Relaxed structures from a DFT study of randomly placed Pd atoms on Ni sites in NiAl (Pm-3m); 6.1 per 100 lattice sites, or 12% of the Ni sites

They can include metastable forms, forms that only their symmetry keeps from distorting, and reference structures, such as a clean host or a free molecule. Many lattices were held, and may come from another functional. Learned potentials proposed many of the starting structures, and made any amorphous part.

A periodic cell (106 Al, 93 Ni and 13 Pd atoms), relaxed in PBEsol with the lattice free:
212
Lattice="0.0006 -11.56 5.7763 2.8792 -5.7742 -11.5408 14.4509 2.8932 2.8959" pbc="T T T"
Al 4.349 -7.208 -10.046
Ni 8.711 -5.821 -8.659
Ni 11.553 -5.794 -8.652
Ni 2.834 -8.688 -8.62
Ni 5.775 -8.671 -8.626
Ni 2.826 -5.812 -8.648
Ni 5.788 -5.787 -8.648
Ni 17.311 -2.908 -8.618
Al 4.242 -4.347 -7.29
Al 7.304 -4.342 -7.285
Al 4.319 -12.909 -7.184
Al 4.315 -10.1 -7.183
Al 7.236 -10.094 -7.193
Al 10.131 -10.094 -7.202
Al 4.269 -7.266 -7.245
Al 7.27 -7.263 -7.245
Al 10.137 -7.231 -7.206
Al 13.001 -7.23 -7.21
Al 12.961 -4.39 -7.168
Al 10.128 -4.347 -7.216
Al 15.854 -4.352 -7.118
Pd 5.758 -14.461 -5.761
Ni 8.695 -11.525 -5.757
Ni 11.565 -11.514 -5.754
Ni 2.856 -8.668 -5.763
Ni 5.763 -8.654 -5.778
Ni 8.691 -8.656 -5.77
Ni 11.583 -8.647 -5.769
Ni 2.855 -5.781 -5.782
Pd 5.762 -5.806 -5.797
Ni 8.694 -5.796 -5.785
Ni 11.569 -5.815 -5.76
Ni 2.868 -2.891 -5.788
Pd 5.746 -2.912 -5.792
Ni 8.688 -2.901 -5.79
Ni 11.59 -2.92 -5.766
Ni 2.866 -14.437 -5.743
Ni 2.858 -11.533 -5.747
Ni 5.774 -11.515 -5.729
Ni 14.416 -8.674 -5.733
Ni 17.281 -8.631 -5.723
Ni 14.42 -5.797 -5.737
Ni 14.413 -2.876 -5.738
Al 7.207 -10.059 -4.36
Al 10.166 -10.051 -4.352
Al 10.155 -4.377 -4.365
Al 1.427 -4.335 -4.351
Al 10.183 -1.445 -4.396
Al 4.284 -15.942 -4.288
Al 7.261 -15.933 -4.279
Al 4.287 -12.955 -4.292
Al 7.231 -12.993 -4.318
Al 10.163 -13.024 -4.349
Al 12.964 -12.954 -4.337
Al 4.317 -10.094 -4.325
Al 12.995 -10.095 -4.295
Al 15.836 -10.067 -4.255
Al 4.288 -7.254 -4.312
Al 7.271 -7.252 -4.3
Al 10.122 -7.223 -4.318
Al 12.994 -7.221 -4.306
Al 15.859 -7.215 -4.29
Al 7.268 -4.382 -4.315
Al 4.253 -4.342 -4.275
Al 12.998 -4.34 -4.311
Al 15.854 -4.335 -4.298
Al 12.996 -1.437 -4.317
Al 15.866 -1.44 -4.32
Ni 5.765 -14.458 -2.889
Ni 11.56 -14.457 -2.874
Ni 2.877 -14.431 -2.902
Ni 8.702 -14.438 -2.895
Ni 2.843 -11.524 -2.9
Ni 5.792 -11.543 -2.904
Pd 8.71 -11.515 -2.883
Ni 11.566 -11.538 -2.865
Ni 14.427 -11.547 -2.853
Ni 2.868 -8.658 -2.9
Ni 5.792 -8.661 -2.909
Ni 8.693 -8.658 -2.865
Ni 11.564 -8.646 -2.865
Ni 2.867 -5.799 -2.902
Ni 5.796 -5.771 -2.905
Ni 8.692 -5.797 -2.869
Ni 11.556 -5.781 -2.881
Ni 14.424 -5.774 -2.868
Ni 2.881 -2.882 -2.872
Ni 5.788 -2.884 -2.902
Pd 8.688 -2.886 -2.88
Ni 11.563 -2.892 -2.889
Ni 14.427 -2.887 -2.877
Pd 14.412 -14.464 -2.849
Ni 14.416 -8.641 -2.85
Al 4.295 -12.963 -1.493
Al 7.232 -13.002 -1.456
Al 1.419 -10.097 -1.515
Al 4.357 -10.128 -1.491
Al 1.356 -7.216 -1.509
Al 4.395 -7.21 -1.514
Al 1.424 -4.328 -1.532
Al 4.376 -4.295 -1.479
Al 1.466 -1.426 -1.462
Al 12.994 -1.441 -1.453
Al 10.158 -13.043 -1.413
Al 12.963 -12.963 -1.391
Al 15.901 -12.967 -1.387
Al 7.195 -10.058 -1.417
Al 10.161 -10.052 -1.396
Al 12.998 -10.097 -1.429
Al 15.868 -10.097 -1.428
Al 7.231 -7.212 -1.442
Al 10.123 -7.213 -1.431
Al 12.99 -7.206 -1.433
Al 15.866 -7.205 -1.434
Al 7.198 -4.371 -1.407
Al 10.152 -4.368 -1.414
Al 12.991 -4.329 -1.446
Al 15.87 -4.325 -1.444
Al 4.341 -1.464 -1.426
Al 7.163 -1.462 -1.37
Al 10.185 -1.449 -1.375
Ni 2.885 -11.58 -0.029
Ni 8.696 -11.553 -0.018
Ni 5.766 -11.543 -0.041
Ni 11.547 -11.533 -0.003
Ni 14.431 -11.549 0.015
Pd 2.885 -8.659 0.001
Ni 14.42 -8.665 -0.002
Ni 5.765 -8.624 -0.001
Ni 8.675 -8.64 0
Ni 11.581 -8.625 0.017
Ni 5.778 -5.778 0.017
Ni 8.69 -5.767 -0.004
Ni 11.559 -5.768 0.011
Ni 14.414 -5.766 -0.018
Pd 2.882 -5.735 -0.021
Ni 2.893 -2.887 0.012
Ni 5.779 -2.915 0.031
Ni 8.679 -2.902 0.008
Ni 11.563 -2.919 0.004
Ni 14.415 -2.875 -0.027
Ni 2.9 -0.044 0.039
Ni 5.781 -0.018 0.043
Ni 8.678 -0.038 0.016
Ni 11.555 -0.01 0.022
Ni 14.431 -0.004 -0.027
Al 7.201 -12.963 1.394
Al 4.342 -10.184 1.445
Al 7.229 -10.103 1.365
Al 10.14 -10.061 1.417
Al 12.966 -10.137 1.422
Al 15.908 -10.14 1.414
Al 7.267 -7.179 1.421
Al 12.969 -7.169 1.43
Al 7.247 -4.336 1.447
Al 10.114 -4.334 1.449
Al 7.247 -1.467 1.45
Al 12.961 -1.483 1.414
Al 10.079 1.399 1.42
Al 12.991 1.438 1.387
Al 1.467 -13.044 1.47
Al 4.299 -12.979 1.47
Al 1.486 -10.152 1.498
Al 1.41 -7.163 1.49
Al 4.365 -7.169 1.5
Al 10.113 -7.208 1.454
Al 1.434 -4.328 1.541
Al 4.374 -4.297 1.498
Al 12.995 -4.328 1.454
Al 4.346 -1.467 1.461
Al 10.113 -1.462 1.452
Al 7.243 1.434 1.456
Ni 2.897 -11.573 2.907
Ni 5.796 -11.591 2.9
Ni 11.556 -11.554 2.888
Ni 14.437 -11.555 2.887
Pd 8.683 -11.538 2.904
Ni 2.904 -8.654 2.921
Pd 5.806 -8.682 2.921
Ni 11.544 -8.661 2.879
Pd 14.441 -8.66 2.898
Ni 8.678 -8.65 2.897
Ni 2.908 -5.754 2.931
Ni 8.682 -5.766 2.895
Ni 11.541 -5.76 2.894
Ni 14.432 -5.756 2.902
Ni 5.827 -5.742 2.909
Ni 5.832 -2.893 2.895
Ni 8.687 -2.897 2.892
Ni 11.537 -2.887 2.879
Ni 14.428 -2.877 2.897
Ni 11.543 -0.02 2.889
Pd 14.437 -0.011 2.905
Al 10.111 -7.206 4.336
Al 12.917 -7.208 4.343
Al 10.118 -4.327 4.339
Al 12.957 -4.291 4.313
Al 1.43 -10.204 4.355
Al 4.344 -10.202 4.354
Al 7.238 -10.121 4.434
Al 10.154 -10.073 4.37
Al 12.956 -10.143 4.359
Al 7.278 -7.181 4.379
Al 4.356 -7.138 4.362
Al 12.946 -1.482 4.376
Ni 5.793 -8.661 5.809
Ni 8.703 -8.673 5.783
Ni 14.418 -8.692 5.787
Ni 11.542 -8.639 5.789
Ni 11.536 -5.751 5.802
Pd 14.438 -5.765 5.806
Al 12.992 -7.222 7.252

A periodic cell (106 Al, 93 Ni and 13 Pd atoms), relaxed in PBEsol with the lattice free:
212
Lattice="-2.8789 5.7689 -11.5314 2.8839 -11.5343 -5.7652 -14.4665 -2.9005 0.01" pbc="T T T"
Ni -0.029 -5.766 -17.267
Al -13.007 -7.167 -15.874
Al -10.179 -7.169 -15.866
Al -7.176 -7.177 -15.866
Al -7.268 -4.393 -15.857
Al -1.475 -4.278 -15.883
Al -4.314 -7.215 -15.832
Al -4.247 -4.396 -15.847
Ni -11.606 -8.631 -14.396
Pd -8.684 -8.646 -14.397
Ni -8.673 -5.76 -14.403
Ni -5.76 -5.771 -14.394
Ni -2.87 -5.779 -14.38
Pd -0.011 -5.75 -14.397
Ni -14.494 -5.745 -14.412
Ni -11.588 -5.74 -14.409
Ni -14.497 -2.902 -14.418
Pd -11.579 -2.89 -14.41
Ni -8.653 -2.901 -14.419
Pd -5.753 -2.888 -14.396
Ni -2.874 -2.871 -14.402
Al -13.029 -10.182 -12.963
Al -4.319 -7.207 -12.959
Al -13.042 -7.112 -12.958
Al -10.139 -7.12 -12.965
Al -1.453 -1.428 -12.959
Al -4.321 1.441 -12.956
Al -7.192 -7.169 -12.931
Al -1.467 -7.247 -12.925
Al -7.246 -4.36 -12.923
Al -4.287 -4.361 -12.918
Al -13.069 -4.348 -12.919
Al -10.088 -4.35 -12.921
Al -1.48 -4.277 -12.921
Al -15.952 -1.488 -12.914
Al -13.069 -1.5 -12.909
Al -10.071 -1.497 -12.907
Al -7.203 -1.451 -12.877
Al -4.288 -1.408 -12.916
Al -7.168 1.465 -12.924
Ni -5.775 -8.63 -11.554
Ni -2.885 -8.66 -11.532
Ni 0.011 -8.662 -11.535
Pd -11.6 -8.636 -11.543
Ni -8.695 -8.63 -11.541
Ni -14.498 -5.759 -11.492
Ni -8.671 -5.779 -11.491
Ni -5.76 -5.765 -11.502
Ni -2.871 -5.785 -11.505
Ni -0.007 -5.757 -11.519
Ni -11.583 -5.733 -11.487
Ni -14.492 -2.905 -11.49
Ni -11.572 -2.915 -11.478
Ni -8.651 -2.907 -11.487
Ni -5.754 -2.905 -11.494
Ni -2.897 -2.866 -11.496
Ni -14.493 -0.029 -11.509
Pd -11.568 -0.007 -11.5
Ni -8.638 0.005 -11.489
Ni -5.759 0.003 -11.499
Ni -2.891 0.002 -11.484
Ni -14.503 2.867 -11.493
Ni -11.568 2.883 -11.465
Ni -8.623 2.874 -11.495
Ni -5.751 2.865 -11.501
Ni -2.899 2.875 -11.511
Al -7.246 -10.034 -10.16
Al -4.343 -10.046 -10.156
Al -13.054 -10.142 -10.056
Al -10.142 -10.099 -10.094
Al -13.063 -7.169 -10.053
Al -10.107 -7.181 -10.052
Al -7.228 -7.216 -10.087
Al -4.329 -7.219 -10.092
Al -1.429 -7.222 -10.096
Al -13.035 -4.328 -10.063
Al -10.118 -4.331 -10.066
Al -7.216 -4.335 -10.078
Al -4.319 -4.334 -10.08
Al -1.447 -4.323 -10.086
Al -7.209 -1.452 -10.067
Al -4.336 -1.446 -10.068
Al -1.457 -1.436 -10.073
Al -15.899 1.39 -10.09
Al -13.104 1.431 -10.061
Al -10.034 1.443 -10.062
Al -7.2 1.438 -10.058
Al -4.331 1.433 -10.068
Al -1.451 1.443 -10.073
Al -4.357 4.287 -10.097
Al -13.056 -1.494 -10.032
Al -10.077 -1.491 -10.035
Pd -5.821 -11.557 -8.652
Ni -5.793 -8.65 -8.66
Ni -2.879 -8.659 -8.671
Ni 0.007 -8.674 -8.656
Ni -11.593 -8.648 -8.654
Ni -8.693 -8.648 -8.655
Ni -8.679 -5.779 -8.651
Ni -5.784 -5.775 -8.673
Ni -2.865 -5.79 -8.68
Ni 0.017 -5.751 -8.675
Ni -2.884 -2.889 -8.653
Ni -2.883 0.008 -8.652
Ni -11.593 -11.559 -8.65
Pd -8.706 -11.562 -8.64
Ni -11.583 -5.768 -8.65
Ni -14.489 -2.909 -8.623
Ni -11.577 -2.904 -8.633
Ni -8.657 -2.91 -8.633
Ni -5.766 -2.898 -8.648
Ni -0.022 -2.863 -8.646
Ni -14.475 -0.04 -8.629
Ni -11.559 -0.03 -8.641
Ni -8.667 -0.002 -8.642
Ni -5.773 -0.005 -8.638
Ni -8.637 2.897 -8.616
Ni -5.764 2.875 -8.625
Ni -2.902 2.862 -8.642
Al -4.359 -7.187 -7.258
Al -1.401 -7.18 -7.27
Al -7.25 -4.379 -7.252
Al -4.282 -4.378 -7.261
Al -10.19 -13.028 -7.167
Al -13.023 -10.103 -7.22
Al -10.19 -10.061 -7.189
Al -4.377 -10.074 -7.183
Al -1.35 -10.115 -7.216
Al 1.45 -10.101 -7.214
Al -7.247 -10.029 -7.151
Al -13.026 -7.211 -7.22
Al -10.145 -7.213 -7.221
Al -7.237 -7.216 -7.221
Al -13.037 -4.343 -7.217
Al -10.138 -4.346 -7.221
Al -1.434 -4.331 -7.231
Al -13.023 -1.467 -7.203
Al -10.129 -1.459 -7.215
Al -7.248 -1.421 -7.243
Al -4.293 -1.417 -7.243
Al -1.451 -1.447 -7.215
Al -13.02 1.355 -7.2
Al -10.085 1.403 -7.172
Al -7.216 1.433 -7.201
Al -4.329 1.429 -7.2
Al -1.451 1.433 -7.208
Ni -5.803 -11.57 -5.771
Ni 0.029 -11.565 -5.767
Ni -11.607 -11.547 -5.781
Ni -8.713 -11.511 -5.779
Ni -2.858 -11.546 -5.767
Ni -8.718 -8.657 -5.785
Pd -2.847 -8.657 -5.78
Ni -11.611 -8.643 -5.772
Ni -5.782 -8.632 -5.757
Ni 0.015 -8.621 -5.782
Ni -11.603 -5.766 -5.792
Ni -8.695 -5.779 -5.799
Ni -5.776 -5.767 -5.802
Ni -2.86 -5.772 -5.793
Ni 0.005 -5.76 -5.816
Ni -14.493 -2.911 -5.794
Ni -11.599 -2.922 -5.798
Ni -8.683 -2.913 -5.832
Pd -5.754 -2.919 -5.786
Ni -2.851 -2.9 -5.805
Ni -0.006 -2.889 -5.791
Ni -11.573 -0.025 -5.77
Ni -8.673 -0.027 -5.772
Ni -5.769 -0.013 -5.777
Ni -2.872 -0.008 -5.775
Ni -14.47 -0.045 -5.745
Al -10.193 -10.12 -4.358
Al -7.213 -10.122 -4.354
Al -13.073 -7.25 -4.359
Al -10.15 -7.21 -4.4
Al -7.245 -7.208 -4.398
Al -4.35 -7.178 -4.363
Al -13.068 -4.318 -4.365
Al -10.113 -4.316 -4.367
Al -13.061 -1.502 -4.363
Al -10.144 -1.534 -4.403
Al -7.265 -1.5 -4.362
Al -4.288 1.457 -4.364
Al 1.431 -7.193 -4.335
Al -1.368 -7.137 -4.322
Al -7.311 -4.343 -4.328
Al -4.239 -4.34 -4.326
Al -1.432 -4.327 -4.332
Al -4.239 -1.459 -4.333
Al -1.431 -1.46 -4.338
Al -1.437 1.424 -4.33
Pd -11.6 -5.782 -2.876
Ni -8.704 -5.78 -2.865
Pd -5.787 -5.763 -2.859
Ni -2.858 -5.772 -2.856
Ni 0.006 -5.749 -2.859
Ni -14.467 -2.917 -2.885
Ni -11.608 -2.902 -2.89
Ni -8.704 -2.902 -2.88
Ni -5.755 -2.893 -2.887
Ni -2.862 -2.895 -2.875
Ni -0.012 -2.892 -2.882
Pd -5.762 -0.019 -2.89
Ni -2.835 -0.023 -2.889
Al -13.076 -4.315 -1.39
Al -10.149 -4.271 -1.421
Al -7.235 -4.258 -1.42
Al -10.149 -1.523 -1.363
Al -7.22 -1.518 -1.371
Al -4.281 -1.49 -1.404
Al -1.433 -1.457 -1.438

A periodic cell (106 Al, 93 Ni and 13 Pd atoms), relaxed in PBEsol with the lattice free:
212
Lattice="-0.0014 -5.7655 11.5625 -8.6728 8.6575 5.7868 -11.5531 -8.6493 -2.8897" pbc="T T T"
Al -12.909 -7.182 -1.438
Al -10.147 -7.172 -1.398
Ni -11.533 -8.655 0.035
Ni -8.724 -5.784 0.045
Ni -14.433 -5.73 0.016
Ni -8.721 -2.868 0.023
Ni -5.799 -2.89 0
Ni -11.575 -5.746 0.057
Al -4.329 -1.425 1.313
Al -4.327 -4.394 1.396
Al -7.281 -4.349 1.43
Al -7.304 -1.423 1.392
Al -1.354 -1.428 1.383
Al -4.371 1.503 1.418
Al -12.968 -7.155 1.506
Al -10.129 -7.205 1.471
Al -15.882 -4.311 1.465
Al -13.009 -4.298 1.473
Al -10.134 -4.301 1.474
Al -13.012 -1.438 1.464
Al -10.135 -1.416 1.468
Ni -8.689 -8.662 2.874
Ni -11.541 -8.63 2.913
Ni -8.698 -5.756 2.89
Ni -5.805 -5.764 2.874
Ni -14.431 -5.732 2.931
Ni -11.555 -5.73 2.916
Ni -17.316 -2.901 2.927
Ni -14.449 -2.876 2.919
Ni -11.573 -2.858 2.912
Pd -5.79 -2.884 2.897
Pd -2.855 -2.872 2.878
Ni -8.705 -2.848 2.894
Pd -17.334 0.001 2.906
Ni -14.464 -0.026 2.932
Ni -11.567 0 2.92
Ni -8.673 0.004 2.921
Pd -5.799 0.016 2.913
Pd -2.872 0.031 2.897
Ni -8.645 2.873 2.921
Ni -5.783 2.911 2.908
Al -12.991 -10.08 4.331
Al -10.108 -10.092 4.313
Al -12.997 -7.188 4.344
Al -10.12 -7.188 4.325
Al -7.273 -7.24 4.287
Al -10.133 -4.3 4.342
Al -7.318 -4.317 4.336
Al -10.096 4.311 4.347
Al -4.277 -4.353 4.362
Al -15.884 -4.32 4.362
Al -13.006 -4.301 4.353
Al -18.804 -1.474 4.389
Al -15.864 -1.476 4.4
Al -13.008 -1.437 4.362
Al -10.125 -1.431 4.355
Al -7.298 -1.436 4.424
Al -1.369 -1.435 4.412
Al -15.916 1.433 4.446
Al -12.973 1.402 4.393
Al -10.109 1.44 4.353
Al -7.251 1.483 4.393
Al -4.329 1.53 4.418
Al -12.938 4.32 4.412
Al -7.21 4.321 4.352
Al -4.333 -1.426 4.482
Ni -11.555 -11.529 5.729
Ni -11.541 -8.626 5.741
Ni -8.697 -8.643 5.741
Ni -14.436 -8.639 5.769
Ni -14.443 -5.763 5.785
Ni -8.711 -5.757 5.768
Pd -5.782 -5.766 5.772
Ni -11.577 -5.745 5.765
Ni -17.333 -2.886 5.804
Ni -14.437 -2.889 5.814
Ni -11.565 -2.873 5.789
Ni -8.7 -2.888 5.806
Ni -5.794 -2.891 5.812
Ni -2.87 -2.878 5.791
Ni -17.367 -0.007 5.824
Ni -14.453 0.002 5.815
Ni -11.544 -0.007 5.807
Ni -8.683 0.019 5.811
Ni -5.792 0.029 5.819
Ni -2.869 0.028 5.815
Ni -14.448 2.869 5.818
Ni -11.527 2.857 5.802
Ni -8.663 2.889 5.795
Ni -5.783 2.908 5.818
Ni -8.65 5.744 5.783
Ni -11.527 5.756 5.797
Al -10.141 -10.113 7.166
Al -12.951 -10.036 7.171
Al -15.888 -7.214 7.21
Al -13.002 -7.205 7.213
Al -10.163 -7.173 7.182
Al -7.285 -7.188 7.181
Al -15.894 -4.336 7.222
Al -13.005 -4.329 7.224
Al -10.134 -4.324 7.222
Al -1.459 -4.303 7.191
Al -18.782 -1.449 7.245
Al -15.899 -1.439 7.23
Al -13.006 -1.441 7.227
Al -10.114 -1.443 7.226
Al -7.226 -1.436 7.231
Al -4.332 -1.432 7.237
Al -15.918 1.449 7.244
Al -13 1.438 7.235
Al -10.103 1.441 7.237
Al -7.222 1.46 7.235
Al -4.331 1.455 7.24
Al -10.066 4.293 7.207
Al -7.214 4.332 7.244
Al -4.286 -7.167 7.273
Al -7.27 -4.293 7.256
Al -4.294 -4.287 7.263
Ni -17.324 -5.788 8.65
Ni -14.461 -5.791 8.642
Ni -14.47 -2.901 8.64
Ni -14.478 0.014 8.64
Ni -11.545 -0.011 8.648
Ni -8.647 0.014 8.65
Ni -11.535 -11.494 8.656
Ni -8.672 -11.521 8.696
Pd -8.704 -8.66 8.688
Ni -14.442 -8.639 8.655
Ni -11.566 -8.642 8.66
Pd -5.794 -8.636 8.693
Ni -11.569 -5.773 8.654
Ni -8.68 -5.77 8.656
Ni -5.816 -5.751 8.673
Ni -2.863 -5.757 8.68
Ni -20.203 -2.896 8.689
Ni -17.322 -2.876 8.653
Ni -11.567 -2.887 8.654
Ni -8.674 -2.879 8.654
Ni -5.785 -2.877 8.661
Ni -2.867 -2.86 8.669
Ni -5.793 0.016 8.652
Ni -11.535 2.876 8.666
Ni -8.643 2.895 8.664
Ni -5.778 2.885 8.677
Ni -8.66 5.754 8.701
Al -13.08 -1.446 10.029
Al -10.052 -1.438 10.037
Al -13.008 1.445 10.027
Al -15.885 -7.219 10.103
Al -13.006 -7.209 10.108
Al -4.294 -7.165 10.145
Al -13.045 -4.372 10.062
Al -10.094 -4.356 10.062
Al -18.728 -4.307 10.064
Al -15.891 -4.342 10.09
Al -7.241 -4.303 10.109
Al -4.364 -4.341 10.074
Al -1.42 -4.307 10.103
Al -15.901 -1.439 10.091
Al -7.226 -1.437 10.099
Al -4.363 -1.401 10.059
Al -7.214 1.435 10.108
Al -10.06 1.475 10.075
Al -7.213 4.318 10.12
Al -10.167 -10.116 10.172
Al -7.278 -10.125 10.24
Al -12.962 -10.037 10.159
Al -10.166 -7.169 10.151
Al -7.247 -7.129 10.187
Al -10.061 4.29 10.156
Ni -17.326 -5.793 11.536
Ni -14.448 -5.786 11.543
Ni -2.849 -5.727 11.546
Ni -17.346 -2.889 11.507
Ni -14.446 -2.898 11.516
Pd -11.558 -2.908 11.543
Ni -8.685 -2.868 11.539
Ni -5.791 -2.855 11.531
Ni -14.465 0.004 11.537
Pd -11.559 0.004 11.527
Ni -5.763 -0.022 11.532
Ni -14.432 -8.645 11.559
Ni -11.56 -8.621 11.598
Ni -11.573 -5.771 11.567
Ni -8.71 -5.723 11.565
Ni -5.793 -5.718 11.555
Pd -2.877 -2.836 11.552
Ni -8.657 -0.013 11.551
Ni -11.523 2.886 11.567
Ni -8.634 2.859 11.568
Al -15.898 -4.333 12.922
Al -15.936 -1.47 12.896
Al -15.854 -7.244 12.984
Al -13.019 -4.405 13.019
Al -7.265 -4.269 12.975
Al -18.761 -4.232 13.004
Al -13.013 -1.448 13.012
Al -7.22 -1.445 13.003
Al -4.368 -1.395 13.044
Al -10.095 1.43 13.013
Al -7.173 1.384 12.96
Al -10.093 -4.349 13.062
Al -10.049 -1.454 13.076
Ni -20.196 -5.738 14.446
Pd -14.481 -2.907 14.483
Ni -11.558 -2.895 14.478
Ni -11.535 -0.015 14.481
Ni -8.649 -0.017 14.465
Ni -5.783 0.001 14.464
Pd -8.623 2.878 14.452
Al -10.128 1.411 15.934
Al -7.21 1.362 15.916
